{"compound": "Al2O3 on gallium-terminated (001) GaAs", "system": "O atom (bonded to 1 Al at 1.76 Å, 1 Ga at 1.85 Å and 1 Mg at 1.99 Å; bonded to the added Mg; 0.5 Å into the amorphous Al2O3 from the interface) at a Ga dangling bond (backed by two As and one O) with Mg in place of the Ga (charge 0; at the interface) in a stack", "method": "r2SCAN ΔSCF on HSE06 geometries", "remark": "atoms' shifts narrowly missed their lab check; one small model of the interface; includes a wider rearrangement of the stack; atoms move off their sites; the defect has rebonded away from its first site", "ΔE_B(O 1s) relative to the same atom in the defect-free system [eV]": -0.05}
{"compound": "a-Ga-Zn-O (cation ratio Ga:Zn = 1:1)", "system": "O atom (neighbours Ga at 1.83 Å (which has 4 O), Zn at 1.92 Å (3 O), Zn at 1.92 Å (4 O); 2.86 Å from the defect) at an O vacancy (charge 0; the missing O was bonded to 1 Ga and 2 Zn; nearest metals Ga at 1.5 Å, Zn at 1.6 Å, Zn at 1.7 Å, Zn at 3.5 Å and Zn at 3.6 Å)", "method": "LAK ΔSCF on r2SCAN geometries", "remark": "not checked against measurements; a learned potential made the glass", "XPS chemical shift ΔE_b of the O 1s level relative to its mean in the defect-free film [eV]": -0.32}
{"compound": "a-In-Zn-O (cation ratio In:Zn = 1:2)", "system": "O atom (of a hydroxyl; neighbours Zn at 2.09 Å (which has 5 O), In at 2.15 Å (5 O), In at 2.16 Å (5 O); H at 0.995 Å; 0.99 Å from the defect) at interstitial H (charge -1; as a hydroxyl; nearest metals Zn at 2.2 Å, Zn at 2.5 Å, Zn at 2.6 Å, In at 2.8 Å and In at 2.9 Å)", "method": "r2SCAN ΔSCF", "remark": "a learned potential made the glass; it may ionize in a larger cell; metals trap two of the electrons, and in HSE06 such forms are almost never as stable as charge +1; without the cell's charged background, about 0.2 eV higher per unit of positive charge", "XPS chemical shift ΔE_b of the O 1s level relative to its mean in the defect-free film [eV]": 1.02}
{"compound": "a-In-Ga-O (cation ratio In:Ga = 1:5)", "system": "O atom (neighbours Ga at 1.90 Å (which has 4 O), Ga at 1.91 Å (4 O), In at 2.12 Å (5 O); 2.14 Å from the defect) at an O vacancy holding one H (charge +1; as H on metal; the missing O was bonded to 1 In and 2 Ga; nearest metals Ga at 1.7 Å, Ga at 1.8 Å, In at 2.6 Å, Ga at 3.3 Å and In at 3.7 Å)", "method": "HSE06 ΔSCF on r2SCAN geometries", "remark": "not checked against measurements; a learned potential made the glass; without the cell's charged background, about 0.2 eV higher per unit of positive charge", "XPS chemical shift ΔE_b of the O 1s level relative to its mean in the defect-free film [eV]": 0.29}
{"compound": "zinc-blende GaP", "space_group": "F-43m", "system": "O on P's site next to a vacancy of Ga, charge -2, atom: O with 3 Ga at 1.99 Å, part of the defect", "method": "HSE06 ΔSCF on r2SCAN geometries", "remark": "such values missed their lab check; one k-point can split like atoms by about 0.3 eV", "O 1s core-level shift with respect to O_P in the +1 charge state [eV]": -0.82}
{"compound": "(101) surface of α-cristobalite SiO2 with a single-silanol density of 4.9 nm⁻²", "system": "O atom (in C7H9O3Ru; bonded to 2 O) of the adsorbed product of the step O-Ru(EtCp)* + O3 → O-Ru(EtCpO3)* (earlier: Ru(EtCp)(dmpd) binds at O-H and loses dmpd as Hdmpd; dmpd = 2,4-dimethylpentadienyl), at a coverage of 0.61/nm²", "method": "HSE06 ΔSCF on r2SCAN+rVV10 geometries", "remark": "not checked against measurements; the product may have lower forms; less sure, as electrons probably drifted into a level that the hole pulls down", "O 1s CLS vs. O bonded to 2 O in gas-phase O3 [eV]": -7.09}
{"compound": "amorphous Al2O3 on amorphous InGaZnO4", "system": "O atom (bonded to 1 H at 0.97 Å and 1 Sn at 1.96 Å with an angle of 109°; bonded to the added H and Sn; 1.1 Å into the amorphous InGaZnO4 from the interface) at Sn on Ga's site with added H (charge +2; 1.1 Å into the amorphous InGaZnO4 from the interface) in a stack", "method": "r2SCAN ΔSCF on HSE06 geometries", "remark": "atoms' shifts narrowly missed their lab check; one small model of the interface; includes a wider rearrangement of the stack", "ΔE_B(O 1s) relative to the same atom in the defect-free system [eV]": 1.35}
{"compound": "amorphous Al2O3 capacitor with TiN(001) electrodes and 5.2 excess O atoms per nm²", "system": "O atom (bonded to 1 Si at 1.71 Å and 2 Al at 2.00 Å; bonded to the added Si; 3.8 Å into the amorphous Al2O3 from the electrode's outer plane) at Si on Al's site (2.2 Å into the amorphous Al2O3 from the electrode's outer plane) in a stack", "method": "r2SCAN ΔSCF", "remark": "atoms' shifts narrowly missed their lab check; one small model of the interface; the stack has a lower, rebuilt form", "ΔE_B(O 1s) relative to the same atom in the defect-free system [eV]": 0.66}
{"compound": "zircon-type HfSiO4", "system": "nearest-neighbor N_O–Vac_O pair, charge +3, atom: O with 1 N at 1.57 Å, 1 Si at 1.72 Å and 1 Hf at 2.16 Å, 1.6 Å from the defect", "method": "PBEsol ΔSCF on r2SCAN geometries", "remark": "such values missed their lab check", "binding-energy shift of the O 1s photoemission peak from its position in the defect-free material [eV]": 2.90}
{"compound": "a-In-Zn-O (cation ratio In:Zn = 1:5)", "system": "O atom (of a hydroxyl; neighbours Zn at 1.99 Å (which has 5 O), Zn at 2.03 Å (4 O), In at 2.57 Å (4 O); H at 0.994 Å; 0.99 Å from the defect) at interstitial H (charge -1; as a hydroxyl; nearest metals Zn at 2.4 Å, Zn at 2.4 Å, Zn at 2.7 Å, Zn at 2.7 Å and Zn at 3.0 Å)", "method": "HSE06 ΔSCF on r2SCAN geometries", "remark": "a learned potential made the glass; it may ionize in a larger cell; metals trap two of the electrons, and in HSE06 such forms are almost never as stable as charge +1; includes a lasting rearrangement of the glass; without the cell's charged background, about 0.2 eV higher per unit of positive charge", "XPS chemical shift ΔE_b of the O 1s level relative to its mean in the defect-free film [eV]": 0.64}
{"compound": "all-amorphous Al2O3-on-SiO2 stack", "system": "O atom (bonded to 1 H at 0.96 Å and 1 Si at 1.61 Å with an angle of 117°; bonded to the added H; 1.8 Å into the amorphous SiO2 from the interface) at interstitial H (charge +1; 2.3 Å into the amorphous SiO2 from the interface) in a stack", "method": "HSE06 ΔSCF", "remark": "atoms' shifts narrowly missed their lab check; one small model of the interface; includes a wider rearrangement of the stack", "ΔE_B(O 1s) relative to the same atom in the defect-free system [eV]": 0.74}
{"compound": "amorphous In-Ga oxide (In:Ga = 3:1)", "system": "O atom (neighbours Ga at 1.84 Å (which has 4 O), In at 2.16 Å (6 O), In at 2.18 Å (6 O), In at 2.52 Å (6 O)), defect-free, quenched sample 5", "method": "HSE06 ΔSCF on r2SCAN geometries", "remark": "not checked against measurements; a learned potential made the glass", "XPS chemical shift ΔE_b of the O 1s level relative to its mean in the defect-free film [eV]": 0.53}
{"compound": "amorphous In-Ga-Zn oxide (In:Ga:Zn = 2:3:1)", "system": "O atom (of a hydroxyl; neighbours Ga at 1.95 Å (which has 5 O), In at 2.18 Å (6 O), In at 2.51 Å (5 O); H at 0.982 Å; 0.98 Å from the defect) at interstitial H (charge -1; as a hydroxyl; nearest metals Ga at 2.5 Å, In at 2.6 Å, In at 2.7 Å, In at 3.0 Å and In at 3.2 Å)", "method": "LAK ΔSCF on r2SCAN geometries", "remark": "a learned potential made the glass; it may ionize in a larger cell; metals trap two of the electrons, and in HSE06 such forms are almost never as stable as charge +1; without the cell's charged background, about 0.2 eV higher per unit of positive charge", "XPS chemical shift ΔE_b of the O 1s level relative to its mean in the defect-free film [eV]": 1.56}
{"compound": "H-covered Ru(0001) (θ = 1 ML, fcc sites)", "system": "O atom (in C8H21HfO4; bonded to H, C and Hf) of reacted Hf(OEt)4 (turned into C8H21HfO4 (with H from the slab, on Ru)), at a coverage of 0.63/nm²", "method": "r2SCAN ΔSCF on r2SCAN+rVV10 geometries", "remark": "not checked against measurements; other products may be lower", "core-level O 1s binding-energy shift (relative to O bonded to C and Hf in gaseous Hf(OEt)4, a mean over 4 such atoms, after adding the adsorbate-free surface's work function) [eV]": 1.59, "initial-state part of the O 1s shift (relative to O bonded to C and Hf in gaseous Hf(OEt)4, a mean over 4 such atoms, after adding the adsorbate-free surface's work function) [eV]": 2.74, "final-state (screening) part of the O 1s shift (relative to O bonded to C and Hf in gaseous Hf(OEt)4, a mean over 4 such atoms, after adding the adsorbate-free surface's work function) [eV]": -1.15}
{"compound": "wurtzite BeO", "system": "nearest-neighbor Li_Be–Vac_O pair, charge +1, atom: O with 3 Be at 1.58 to 1.60 Å and 1 Li at 1.77 Å, 1.8 Å from the defect", "method": "HSE06 ΔSCF on r2SCAN geometries", "remark": "such values missed their lab check", "binding-energy shift of the O 1s photoemission peak from its position in the defect-free material [eV]": -0.37}
{"compound": "monoclinic HfO2", "space_group": "P21/c", "system": "Zr on Hf's site next to a vacancy of O, charge -2, on the O site with 4 Hf at 2.14 to 2.25 Å, atom: O with 2 Hf at 1.99 to 2.08 Å and 1 Zr at 2.14 Å, 2.1 Å from the defect", "method": "PBEsol ΔSCF on r2SCAN geometries", "remark": "such values missed their lab check; the ground state's spin is unsure", "O 1s BE shift referenced to the same crystallographic site in the pristine host [eV]": -0.71, "ΔE_B(O 1s) relative to the perfect-crystal O site average [eV]": -0.95}
{"compound": "amorphous In-Ga-Zn oxide (In:Ga:Zn = 1:1:2)", "system": "O atom (neighbours Zn at 1.91 Å (which has 4 O), Zn at 2.05 Å (5 O), In at 2.16 Å (5 O), In at 2.42 Å (5 O); 2.99 Å from the defect) at an O vacancy holding two H (charge 0; as two H on metals; the missing O was bonded to 2 In and 2 Zn; nearest metals Zn at 1.8 Å, In at 2.2 Å, In at 2.4 Å, Zn at 2.6 Å and Ga at 3.3 Å)", "method": "r2SCAN ΔSCF", "remark": "not checked against measurements; a learned potential made the glass", "XPS chemical shift ΔE_b of the O 1s level relative to its mean in the defect-free film [eV]": -0.65}
{"compound": "α-SnO", "space_group": "P4/nmm", "system": "nearest-neighbor In_Sn–Y_Sn pair, charge 0, atom: O with 3 Sn at 2.20 to 2.21 Å and 1 In at 2.34 Å, 2.3 Å from the defect", "method": "r2SCAN ΔSCF", "remark": "such values missed their lab check", "binding-energy shift of the O 1s photoemission peak from its position in the defect-free material [eV]": -0.15, "initial-state O 1s binding-energy shift with respect to the pristine crystal [eV]": -0.13, "final-state term of the O 1s CLS (referenced to the defect-free bulk) [eV]": -0.02}
{"compound": "amorphous In-Ga-Zn oxide (In:Ga:Zn = 3:2:1)", "system": "O atom (neighbours Ga at 1.83 Å (which has 4 O), In at 2.08 Å (5 O), In at 2.23 Å (6 O); 2.41 Å from the defect) at an O vacancy holding one H (charge -1; as H on metal; the missing O was bonded to 2 In and 2 Ga; nearest metals Ga at 1.7 Å, Ga at 1.9 Å, In at 2.9 Å, In at 3.4 Å and In at 3.4 Å)", "method": "r2SCAN ΔSCF", "remark": "not checked against measurements; a learned potential made the glass; it may ionize in a larger cell; metals trap two of the electrons, and in HSE06 such forms are almost never as stable as charge +1; includes a lasting rearrangement of the glass; without the cell's charged background, about 0.2 eV higher per unit of positive charge", "XPS chemical shift ΔE_b of the O 1s level relative to its mean in the defect-free film [eV]": 0.47}
{"compound": "SiO2 on (110) silicon", "system": "O atom (bonded to 2 Si at 1.61 to 1.65 Å with an angle of 145°; 4.0 Å from the defect's centre; 0.4 Å into the amorphous SiO2 from the interface) at interstitial O (charge 0; 2.0 Å into the Si from the interface) in a stack", "method": "HSE06 ΔSCF", "remark": "atoms' shifts narrowly missed their lab check; one small model of the interface", "ΔE_B(O 1s) relative to the same atom in the defect-free system [eV]": 0.09}
{"compound": "bare hexagonal La2O3(0001)", "system": "surface O atom (bonded to 4 La; 0.8 Å below the adsorbate-free surface's top heavy atom; one of 2 alike) beside reacted NF3 (split into NO (with O from the slab, on La and O) and 3 × F (on La)), coverage 0.83 per nm²", "method": "PBEsol ΔSCF on r2SCAN+rVV10 geometries", "remark": "its lab check passed, but had no case like this; the substrate's O line converged slowly; other products may be lower; a little less sure, as it converged slowly", "O 1s binding energy shift relative to the substrate peak [eV]": -0.02}
{"compound": "HfZrO4", "space_group": "Pc", "system": "Al on Zr's site next to W on Hf's site, polar orthorhombic phase, Hf and Zr in alternate (001) planes, charge +1, atom: O with 1 W at 1.88 Å, 1 Zr at 2.11 Å and 1 Hf at 2.24 Å, 1.9 Å from the defect", "method": "r2SCAN ΔSCF", "remark": "such values missed their lab check", "O 1s BE shift referenced to the same crystallographic site in the pristine host [eV]": 0.43, "ΔE_B(O 1s) relative to the perfect-crystal O site average [eV]": 0.64, "initial-state component of the oxygen 1s XPS chemical shift, referenced to the same crystallographic site in the defect-free host [eV]": 0.69, "final-state relaxation contribution to the O 1s BE shift from the perfect-lattice value at the same site [eV]": -0.26}
{"compound": "all-amorphous Al2O3-on-InGa3Zn2O8 stack", "system": "O atom (bonded to 1 H at 0.96 Å, 1 Al at 1.88 Å and 1 Ga at 1.97 Å; bonded to the added H; 0.4 Å into the amorphous Al2O3 from the interface) at an O vacancy with added 2 H (charge +2; 0.9 Å into the amorphous InGa3Zn2O8 from the interface) in a stack", "method": "r2SCAN ΔSCF on HSE06 geometries", "remark": "atoms' shifts narrowly missed their lab check; one small model of the interface; includes a wider rearrangement of the stack", "O 1s BE shift (reference: mean peak position inside the amorphous Al2O3, defect absent) [eV]": 0.72}
{"compound": "gaseous hexacarbonylmolybdenum (Mo(CO)6)", "system": "O atom (bonded to C; one of 6 alike), single molecule in vacuum", "method": "all-electron r2SCAN ΔSCF on r2SCAN+rVV10 geometries", "remark": "its lab check passed, but lacked some of these elements", "oxygen 1s core-electron binding energy shift (ΔCEBE) from O bonded to 2 H in gaseous H2O [eV]": -0.13}
{"compound": "HfSiO4 on (001) silicon", "system": "O atom (bonded to 1 Si at 1.75 Å and 2 Hf at 2.09 to 2.17 Å; 1.9 Å from the defect's centre; 1.2 Å into the amorphous HfSiO4 from the interface) at an O vacancy (charge +2; 2.8 Å into the amorphous HfSiO4 from the interface) in a stack", "method": "HSE06 ΔSCF", "remark": "atoms' shifts narrowly missed their lab check; one small model of the interface", "ΔE_B(O 1s) relative to the same atom in the defect-free system [eV]": 1.77}
{"compound": "Si4O5N2 on (001) silicon", "system": "O atom (bonded to 2 Si at 1.61 to 1.62 Å with an angle of 163°; 2.7 Å from the defect's centre; 0.6 Å into the amorphous Si4O5N2 from the interface) at a regular Si-Si bond with added O (charge 0; 0.9 Å into the Si from the interface) in a stack", "method": "r2SCAN ΔSCF on HSE06 geometries", "remark": "atoms' shifts narrowly missed their lab check; one small model of the interface", "O 1s BE shift (reference: mean peak position inside the amorphous Si4O5N2, defect absent) [eV]": -0.75}
{"compound": "a-In-Zn-O (cation ratio In:Zn = 5:1)", "system": "O atom (neighbours In at 2.15 Å (which has 5 O), In at 2.24 Å (6 O), In at 2.37 Å (4 O), In at 2.45 Å (6 O); 3.46 Å from the defect) at an O vacancy holding one H (charge -1; as H on metal; the missing O was bonded to 3 In; nearest metals In at 1.7 Å, In at 1.9 Å, In at 2.3 Å, Zn at 3.0 Å and In at 3.8 Å)", "method": "LAK ΔSCF on r2SCAN geometries", "remark": "not checked against measurements; a learned potential made the glass; it may ionize in a larger cell; metals trap two of the electrons, and in HSE06 such forms are almost never as stable as charge +1; without the cell's charged background, about 0.2 eV higher per unit of positive charge", "XPS chemical shift ΔE_b of the O 1s level relative to its mean in the defect-free film [eV]": -0.36}
{"compound": "SiO2 on Si0.5Ge0.5(001) pseudomorphic to Si", "system": "O atom (bonded to 2 Si at 1.60 to 1.70 Å with an angle of 132°; 3.4 Å from the defect's centre; 1.7 Å into the Si0.5Ge0.5 from the interface) at interstitial H (charge -1; 3.3 Å into the Si0.5Ge0.5 from the interface) in a stack", "method": "HSE06 ΔSCF", "remark": "atoms' shifts narrowly missed their lab check; one small model of the interface; the alloy is an ordered stand-in", "ΔE_B(O 1s) relative to the same atom in the defect-free system [eV]": -1.12}
{"compound": "a-In-Ga-O (cation ratio In:Ga = 1:2)", "system": "O atom (of a hydroxyl; neighbours Ga at 1.93 Å (which has 5 O), In at 2.41 Å (7 O); H at 0.971 Å; 0.97 Å from the defect) at interstitial H (charge +1; as a hydroxyl; nearest metals Ga at 2.3 Å, In at 2.7 Å, Ga at 3.1 Å, In at 3.3 Å and Ga at 3.3 Å)", "method": "LAK ΔSCF on r2SCAN geometries", "remark": "a learned potential made the glass; without the cell's charged background, about 0.2 eV higher per unit of positive charge", "XPS chemical shift ΔE_b of the O 1s level relative to its mean in the defect-free film [eV]": 1.89}
{"compound": "nitrided SiO2 on Si0.75Ge0.25(110) strained to the Si lattice constant", "system": "O atom (bonded to 2 Si at 1.62 Å with an angle of 128°; 3.1 Å from the defect's centre; 2.1 Å into the amorphous SiO2 from the interface) at an N dangling bond (backed by two Si) with O in place of the N (charge 0; 0.1 Å into the amorphous SiO2 from the interface) in a stack", "method": "r2SCAN ΔSCF on HSE06 geometries", "remark": "atoms' shifts narrowly missed their lab check; one small model of the interface", "ΔE_B(O 1s) relative to the same atom in the defect-free system [eV]": -0.26}
{"compound": "amorphous mixed oxide of indium, gallium and zinc in the atomic proportions 1:2:1", "system": "O atom (neighbours Ga at 1.87 Å (which has 4 O), Zn at 2.08 Å (4 O), In at 2.18 Å (6 O), In at 2.40 Å (6 O); 2.6 Å from the defect) at an O vacancy (charge +2; the missing O was bonded to 1 In and 2 Ga; nearest metals In at 2.4 Å, Ga at 2.4 Å, Zn at 2.7 Å, Zn at 2.8 Å and Zn at 3.0 Å)", "method": "r2SCAN ΔSCF", "remark": "not checked against measurements; a learned potential made the glass; without the cell's charged background, about 0.2 eV higher per unit of positive charge", "XPS chemical shift ΔE_b of the O 1s level relative to its mean in the defect-free film [eV]": 0.05}
{"compound": "SiO2 on the polar faces of 4H-SiC", "system": "O atom (bonded to 2 Si at 1.61 to 1.62 Å with an angle of 157°; 3.3 Å from the defect's centre; 2.2 Å into the amorphous SiO2 from the interface at the C face (000-1) of 4H-SiC) at a C dangling bond (backed by three Si) with added Cl (charge 0; 0.1 Å into the 4H-SiC from the interface at the C face (000-1) of 4H-SiC) in a stack", "method": "HSE06 ΔSCF", "remark": "atoms' shifts narrowly missed their lab check; one small model of the interface", "O 1s BE shift (reference: mean peak position inside the amorphous SiO2, defect absent) [eV]": -0.48}